Simulation summary

scheelite-type NdAsO4 by GGA-PBEsol -> largest local spin magnetic moment μ_spin 2.907 μ_B
orthorhombic GdInO3 by TASK -> largest local spin magnetic moment μ_spin 6.752 μ_B